When L12 PtNi3 [Pm-3m] (+1% biaxial strain in the (111) plane) is calculated with DFT (PBEsol), the M_orb for the most magnetic atomic species is 0.026 μB, the strain energy per atom is 3.168 meV/atom and the mean in-plane stress σ_∥ (positive = tensile) is 4.454 GPa.
We ran DFT (PBEsol) on MnTiF6 [Fm-3m] (-0.5% biaxial strain in the (111) plane) (remark: doubtful: the differences between the cells may be largely numerical noise or rounding) and found that its M_orb for the most magnetic atomic species is -0.001 μB.
We ran DFT-LDA on cubic MnRhCoGe [F-43m] (-1% [111] uniaxial strain) and found that its M_orb for the most magnetic atomic species is 0.018 μB, its strain energy per atom is 1.166 meV/atom and its uniaxial normal stress (compression negative) is -3.090 GPa.
We ran r2SCAN meta-GGA on trigonal Rh5Co [P-3m1] (biaxially strained by -0.5% in the (0001) plane) (remark: doubtful) and found that its M_orb for the most magnetic atomic species is 0.102 μB, its strain energy per atom is 1.217 meV/atom and its mean in-plane stress σ_∥ (positive = tensile) is -2.942 GPa.